Computed values

MnAu6Al (I4/mmm) was studied in r2SCAN meta-GGA, where its interband ε2 averaged over 800–2500 nm equals 32.